We ran GGA-PBE on fcc Mo (remark: doubtful: the cell is unstable against strain in DFT) and found that its elastic stiffness constant C11 is 114.3 GPa, its elastic stiffness constant C12 is 310.4 GPa and its elastic stiffness constant C44 is -21.86 GPa.
We ran PET-OMAD-S (machine-learned potential) on CdGeAs2 [Aem2] and found that its mean atomic volume is 25.2 Å^3/atom.
When Ga4Al4NP7 [Cm] (+2.4% shear strain between [001] and [010]) is calculated with LDA, the elastic strain energy is 1.892 meV atom⁻¹ and the shear stress is 1.359 GPa.
When WMo2 [Fmmm] is calculated with r²SCAN, the mean atomic volume is 15.8 Å^3/atom.
When HfZrO4 [I41/a] is calculated with GGA-PBE, the lattice constant a is 5.108 Å, the c is 10.52 Å, the crystal density is 8.074 g cm⁻³, the mean nearest-neighbor separation is 2.074 Å, the shortest bond length from O to its first coordination sphere is 2.073 Å and the maximum first-shell O–neighbour separation r_max is 2.079 Å.
When HfZrSnS6 [P3m1] is calculated with PBE+D3(BJ), the electron effective mass m* is 0.54 m_0.
When TaWB4 [P-6m2] is calculated with GGA-PBE, the E_form is -0.50 eV atom⁻¹.
We ran r²SCAN on ZrSiC2 [P3m1] (+0.8% biaxial strain in the (0001) plane) and found that its hole conductivity effective mass (directional harmonic mean) is 1.287 m_0, its elastic strain energy is 1.752 meV atom⁻¹ and its average in-plane stress (tensile positive) is 2.597 GPa.
When ferroelectric orthorhombic ZrO2 is calculated with HSE06@PBE, the calculated band gap E_g is 5.89 eV. As measured, ZrO2 (phase not stated) has a band gap of 5.68 eV.
When Ga3Li [Pm-3m] (-2.4% biaxial strain in the (111) plane, other dimensions held) is calculated with LDA, the DOS near E_F (about ±0.2 eV) is 0.308 states/eV per atom, the elastic strain energy is 7.607 meV atom⁻¹ and the average in-plane stress (tensile positive) is -3.511 GPa.
When In2AlPAs2 [I-4m2] is calculated with GGA-PBE (remark: without LO-TO splitting), the maximum zone-center phonon frequency (no LO-TO splitting) is 345 cm^-1.
We ran GGA-PBE on MnMg4S5 [P3m1] and found that its electron effective mass m* is 2.16 m_0.
We ran r²SCAN on Bi2SbTe3 [P-3m1] (-2.4% biaxial strain in the (0001) plane) (remark: doubtful) and found that its DOS near E_F (about ±0.2 eV) is 0.736 states/eV per atom.
When K2NiO2 [I4/mmm] is calculated with LAK, the largest on-site spin moment is 1.345 μ_B.
When cubic perovskite CsPbBr3 (at 4.5 GPa) is calculated with GGA-PBEsol, the lattice constant a is 5.581 Å, the crystal density is 5.537 g cm⁻³, the mean nearest-neighbor separation is 3.022 Å, the shortest bond length from Pb to its first coordination sphere is 2.791 Å, the maximum first-shell Pb–neighbour separation r_max is 2.791 Å and the volume change is -13.72 %. In the lab, CsPbBr3 (orthorhombic, Pnma) at ambient pressure shows a density of 4.87 g/cm³ (300 K). In the lab, CsPbBr3 (perovskite, Pm-3m) at ambient pressure shows a = 5.874 Å (high-temperature form).
When PbSi5C6 [P3m1] (-0.8% biaxial strain in the (10-10) plane) is calculated with GFN1-xTB (tight binding), the elastic strain energy is 2.017 meV atom⁻¹ and the average in-plane stress (tensile positive) is -3.343 GPa.